Computed values

MS2 predicts that MoVP₂ in No. 187 has a density of states within about 0.4 eV of the Fermi energy of 0.522 states/eV per atom.

WC gives Co2AlSi in Fm-3m (spins ferromagnetic) a density of states within about 0.4 eV of the Fermi energy of 0.471 states/eV per atom, a DOS spin polarization near E_F of 14.05 % and a maximum spin magnetic moment on a single atom of 0.573 μB.

PBEsol gives Co8BC3 in C2/m (spins ferromagnetic) a density of states within about 0.4 eV of the Fermi energy of 1.093 states/eV per atom, a DOS spin polarization near E_F of -7.26 % and a maximum spin magnetic moment on a single atom of 0.091 μB.

SCAN+rVV10 gives Pd4AgAu2 in C2/m a density of states within about 0.4 eV of the Fermi energy of 1.022 states/eV per atom.

vdW-DF2 gives Zn₈NbMn₃ in No. 156 (at 15 GPa) a density of states within about 0.4 eV of the Fermi energy of 0.620 states/eV per atom and a DOS spin polarization near E_F of -19.96 %.

rMS-RPBEl predicts that Cu₄PbCdO₆ in No. 25 (on the lattice of CaCdCu4O6) has a density of states within about 0.4 eV of the Fermi energy of 0.322 states/eV per atom.

PBEsol predicts that MnCu₂AgSe₄ in No. 1 has a density of states within about 0.4 eV of the Fermi energy of 0.535 states/eV per atom, a DOS spin polarization near E_F of 44.86 %, a maximum spin magnetic moment on a single atom of 2.681 μB and a ΔE relative to the I-42m configuration of 5.727 meV/atom.

OFR2 predicts that U₃O₈ in No. 65 (started as Cmmm) (remark: doubtful) has a density of states within about 0.4 eV of the Fermi energy of 0.438 states/eV per atom and a DOS spin polarization near E_F of 88.82 %.

r²SCAN+D3(BJ) gives SnHfSe₂Te₂ in No. 6 a density of states within about 0.4 eV of the Fermi energy of 0.266 states/eV per atom.

LDA (VWN) predicts that Ni₄Pt in No. 139 (spins ferromagnetic) has a density of states within about 0.4 eV of the Fermi energy of 1.641 states/eV per atom, a DOS spin polarization near E_F of -48.60 % and a maximum spin magnetic moment on a single atom of 0.653 μB.

PBEsol predicts that BaCrFeP2O8 in R3 has a density of states within about 0.4 eV of the Fermi energy of 0.219 states/eV per atom, a DOS spin polarization near E_F of -87.78 % and a maximum spin magnetic moment on a single atom of 3.301 μB.

MGGAC predicts that CoTiSi in No. 62 (-2.4% biaxial strain in the (001) plane) has a density of states within about 0.4 eV of the Fermi energy of 0.704 states/eV per atom.

r2SCAN predicts that ordered Mg₀.₅Cd₀.₅Zn₂Rh₄Ge in No. 139 has a density of states within about 0.4 eV of the Fermi energy of 0.319 states/eV per atom, a G_VRH of 84.33 GPa, a Young's modulus (Voigt–Reuss–Hill average) of 219.7 GPa, an elastic tensor component C11 of 283.5 GPa, an elastic tensor component C12 of 144.7 GPa and an elastic tensor component C13 of 139.4 GPa.

r2SCAN gives Al₇Ni₃Pt₂Co₂ in No. 123 (+2% biaxial strain in the (001) plane) (remark: doubtful: the cells may be in different spin or electronic states, so their differences needn't come from the stated change) a density of states within about 0.4 eV of the Fermi energy of 0.390 states/eV per atom.

PBEsol gives InCo₆Fe₅ in No. 71 (+0.8% biaxial strain in the (001) plane) a density of states within about 0.4 eV of the Fermi energy of 0.822 states/eV per atom, a DOS spin polarization near E_F of -57.98 %, a maximum spin magnetic moment on a single atom of 2.817 μB, a strain energy per atom of 1.655 meV/atom and a mean biaxial stress (tension positive) of 2.833 GPa.

PBEsol gives Al₇Ni₅ in No. 38 a density of states within about 0.4 eV of the Fermi energy of 0.443 states/eV per atom.

HISS predicts that ordered Hf₂.₅Ti₀.₅Rh₄In in No. 10 (-2.4% biaxial strain in the (100) plane) has a density of states within about 0.4 eV of the Fermi energy of 0.426 states/eV per atom.

LAK predicts that TaMoW2Co8 in P3m1 (remark: doubtful: the average over energy may be far from the value at the Fermi level itself, and can even change the other way) has a density of states within about 0.4 eV of the Fermi energy of 1.342 states/eV per atom.

PBEsol predicts that Ca3FeN3 in Cmcm has a density of states within about 0.4 eV of the Fermi energy of 0.454 states/eV per atom and a DOS spin polarization near E_F of 2.22 %.

vdW-DF-cx gives pyrite IrO₂ (at 20 GPa) a density of states within about 0.4 eV of the Fermi energy of 0.591 states/eV per atom.

HSE06 predicts that CuAu3Ag2In4Sn2 in Fmm2 (remark: doubtful) has a density of states within about 0.4 eV of the Fermi energy of 0.351 states/eV per atom.

r2SCAN gives HgZn₂Co₃Zr₃ in No. 38 (-4.5% biaxial strain in the (001) plane, other dimensions held) a density of states within about 0.4 eV of the Fermi energy of 0.645 states/eV per atom, a DOS spin polarization near E_F of -9.78 % and a maximum spin magnetic moment on a single atom of 1.403 μB.

PBEsol+SOC gives Al₃Mn in No. 136 (-0.8% biaxial strain in the (001) plane) a density of states within about 0.4 eV of the Fermi energy of 0.403 states/eV per atom, a maximum spin magnetic moment on a single atom of 0.941 μB and a largest orbital moment magnitude on any atom of 0.012 μB.

r²SCAN+rVV10 predicts that HfZr4Se5Te5 in P3m1 (+3% uniaxial strain along [1-100]) has a density of states within about 0.4 eV of the Fermi energy of 0.218 states/eV per atom, a strain energy per atom of 6.484 meV/atom and a uniaxial stress (tension positive) of 2.546 GPa.

LDA gives ordered Ta₀.₅Nb₀.₅Co₂ in No. 186 (no spin) a density of states within about 0.4 eV of the Fermi energy of 1.458 states/eV per atom.

TM predicts that MgSiB₄ in No. 65 has a density of states within about 0.4 eV of the Fermi energy of 0.150 states/eV per atom.

vdW-DF3-opt1 gives GeSe₂ in No. 205 a density of states within about 0.4 eV of the Fermi energy of 0.368 states/eV per atom and a structural energy difference relative to the P41212 form of 52.24 meV/atom.

r2SCAN gives Pt3Pd2In in Fddd (-2% biaxial strain in the (001) plane) a density of states within about 0.4 eV of the Fermi energy of 0.803 states/eV per atom and a mean biaxial stress (tension positive) of -5.158 GPa.

v2-sregTM predicts that Sn₃Rh₆SrAs in No. 187 has a density of states within about 0.4 eV of the Fermi energy of 0.450 states/eV per atom.

rev-vdW-DF2 predicts that Sn3TiTeSe7 in Cm has a density of states within about 0.4 eV of the Fermi energy of 0.466 states/eV per atom.

rMS-RPBEl predicts that ordered Sn₀.₅Si₄.₅C in No. 156 has a density of states within about 0.4 eV of the Fermi energy of 0.122 states/eV per atom.

LDA+U gives Sn₂FeBa₃O₉ in No. 164 (at 10 GPa) a density of states within about 0.4 eV of the Fermi energy of 0.190 states/eV per atom, a DOS spin polarization near E_F of 48.85 % and a maximum spin magnetic moment on a single atom of 3.733 μB.